(110)-oriented tetragonal Ti2Mo2Rh surface (I4/mmm), d_slab = 6.6 Å by GGA-PBEsol → computed band gap 0.00 eV
rhombohedral Lu3TeSe2H3 (R32) by r2SCAN meta-GGA → density 9.062 g/cm³, mean distance to the nearest neighbour 2.427 Å, lattice constant a 6.602 Å, lattice constant c 11.85 Å, mean distance from Te to its 12 nearest neighbours 2.966 Å, mean distance from Se to its 12 nearest neighbours 2.952 Å
double perovskite Ba2CaReO6 (Fm-3m), La_Ba defect, substitution level 1/8 by HSE06 hybrid DFT (remark: doubtful: it includes the strain energy of another functional's geometry) → substitution energy -0.28 eV
BaAu2BiSb (P4/nmm) by PET-OMAD-S (machine-learned potential) → volume 27.0 Å³ per atom